Within PBEsol at r2SCAN's lattice, a P-on-Si substitution neighboring a Zr monovacancy in zirconium silicate (I41/amd) (charge -1, C1 symmetry, local vibrational mode: the highest of 3 found about its light atoms, mainly a stretch of O-P) (remark: its lab check passed, but had no case like this) is found to have a ν_harm of 1157 cm-1.
cyclo[CH(SiI)CHCHCHCH]* -> (Cp)* + SiI* on Co/Si-terminated CoSi2(110) was studied in rev-vdW-DF2 (remark: this method missed its lab check), where its activation energy (Ea) relative to the adsorbed reactant state equals 0.67 eV.
Within rev-vdW-DF2, H transfer to the surface, SiH2OC(CH3)(CHC(CH3)(O))* → SiHOC(CH3)(CHC(CH3)(O))* + H*, on Co(0001) (remark: the barrier may be far too high, as the path may not begin at the reactant's lowest pose) is found to have a q_Bader(ads) at the TS of -0.61 e.
A Zr-on-Y substitution neighboring an O monovacancy in bixbyite yttrium oxide (charge-state-specific ground-state geometry) was studied in HSEsol (remark: the supercell may bias an open shell's anisotropy; not checked against measurements), where its lowest principal elastic dipole moment at charge 0 (positive sign: defect expands the lattice) equals -5.1 eV, its intermediate eigenvalue of the elastic dipole tensor in charge state 0 (positive for lattice expansion) equals -2.8 eV and its largest eigenvalue of the defect force-dipole tensor at charge 0 (positive when the defect expands the lattice) equals -0.9 eV.